Simulation summary

Formula	Case	Theory	Remark	Result
interstitial Li in PSG, P/Si = 0.125	Fermi level at mid-gap	PBEsol on r2SCAN geometries	not checked against measurements; the glass is a bond-switching model	most stable charge state 1 e
wurtzite BeO containing 50 at.% magnesium relative to total cations	stress-free, one quasi-random Be24Mg24O48 cell	r2SCAN meta-GGA	not checked against measurements	longitudinal sound speed along c at open circuit 9.07 km/s
SiO2(101) (α-cristobalite, single SiOH: 4.9 nm⁻²)	surface O atom (bonded to Si, and to Hf of the adsorbate; 0.4 Å below the adsorbate-free surface's top heavy atom) beside the adsorbed product of the step O-H* + HfCp(NMe2)3 → O-Hf(NMe2)3* + CpH, coverage 0.61 per nm²	r2SCAN+rVV10	the product may have lower forms	bond length O-Si 1.59 Å; bond length O-Hf (to the adsorbate) 1.98 Å
amorphous phase of In-Ga-Zn-O with 1:3:2 cation stoichiometry	O atom (bonded to 2 Ga and 1 Zn; 3.47 Å from the defect) at an O vacancy holding two H (charge +2; as one H on metal and a hydroxyl; the missing O was bonded to 2 Ga and 1 Zn; nearest metals Ga at 1.7 Å, Zn at 1.9 Å, Ga at 2.5 Å, Ga at 3.1 Å and In at 3.5 Å)	LAK on r2SCAN geometries	such values missed their lab check; a learned potential made the glass	quadrupole coupling C_Q of ¹⁷O 5.46 MHz
TaN(100) (cubic, clean, distorted)	surface Ta atom (bonded to H and 5 N; 0.5 Å below the adsorbate-free surface's top heavy atom) beside reacted H2S (split into SH (on Ta) and H (on Ta)), coverage 0.65 per nm²	r2SCAN ΔSCF on r2SCAN+rVV10 geometries	its lab check passed, but had no case like this; the thin slab distorts; the surface is metastable, as it has a lower form; the slab is probably too thin, so it may be 0.4 eV off; its calibration, in a metal, may not carry over; other products may be lower	core-level Ta 4f7/2 binding energy (from the Fermi level, calibrated to one measured line) 23.87 eV
amorphous In-Ga-Zn oxide (In:Ga:Zn = 3:1:2)	Zn atom (bonded to 4 O; 3.98 Å from the defect) at an O vacancy holding two H (charge +2; as one H on metal and a hydroxyl; the missing O was bonded to 4 In; nearest metals In at 2.0 Å, In at 2.2 Å, In at 2.3 Å, In at 2.5 Å and Ga at 3.5 Å)	LAK on r2SCAN geometries	such values missed their lab check; a learned potential made the glass; includes a lasting rearrangement of the glass	quadrupole coupling C_Q of ⁶⁷Zn -26.6 MHz
wurtzite GaN containing 33.3 at.% lutetium relative to total cations	(0001) film at -2% biaxial strain, one quasi-random Ga32Lu16N48 cell	r2SCAN+rVV10	-	mean Born effective charge of Ga (perpendicular to c) 2.69 e; mean Born effective charge of Ga (along c) 2.80 e; mean Born effective charge of Lu (perpendicular to c) 2.87 e; mean Born effective charge of Lu (along c) 3.07 e; mean Born effective charge of N (perpendicular to c) -2.75 e; mean Born effective charge of N (along c) -2.89 e
the reaction O2* → 2 O* on Ir(111) precovered with 1.9 (EtCp) per nm²	1.61 nm² cell	optB88-vdW//rev-vdW-DF2	not checked against measurements	reaction energy (each species adsorbed separately) -2.32 eV
CH3O* on Al/Co-terminated CoAl(110)	0.91 nm² cell	rev-vdW-DF2	-	work function (1.1 per nm²) 4.41 eV; mean Bader charge per adsorbate (1.1 per nm²) -0.74 e; work function (2.2 per nm²) 3.93 eV; mean Bader charge per adsorbate (2.2 per nm²) -0.75 e; work function (4.4 per nm²) 3.12 eV; mean Bader charge per adsorbate (4.4 per nm²) -0.77 e
otherwise H-passivated Si(110) surface	reaction GeH4(g) → GeH3* + H* (dissociative adsorption; GeH3 goes to the Si atom and H to the Ge atom) at two bonded surface atoms (bare Si and bare Ge), 1.25 nm² cell	r2SCAN+rVV10	one fragment hasn't reached its own site; other bonds change too	zero-point correction to the reaction energy (from the separated reactants to the product) 0.03 eV
the gas-phase reaction Mo(EtCp)(CO)2(NO) → Mo(EtCp)(CO)(NO) + CO	-	ωB97M-V//PBE0-D3(BJ)	this method missed its lab check	bond dissociation enthalpy at 298 K 198.2 kJ/mol; Gibbs energy of reaction at 298 K and 1 bar 153 kJ/mol; Gibbs energy of reaction at 500 K and 1 bar 120 kJ/mol; Gibbs energy of reaction at 700 K and 1 bar 89 kJ/mol
pristine C54-TiSi2(001)	reaction Ru(tmm)(CO)3 → Ru(tmm)(CO)2* + CO* (Ru(tmm)(CO)3 = tricarbonyl(trimethylenemethane)ruthenium) at a full inhibitor layer of acetylacetone (enol) (bound by Hacac → C5H7O2* + H*; 2.6 per nm²), 1.57 nm² cell, gas at 10 Pa	transition-state theory on r2SCAN+rVV10	not checked against measurements; a higher saddle may lie on the way; from a constrained structure, not a true saddle; the inhibitors move aside, over an unknown barrier; the slab has a lower form; with estimated vibrations	log10 of the prefactor of the reaction from the adsorbed state in s⁻¹ (250 °C) 11.4; log10 of the rate constant of the reaction from the adsorbed state in s⁻¹ (250 °C) -9.8